Computed values

crystal, symmetry, method, volume [Å³ per atom]
Hf4PbGe, I422, LDA, 20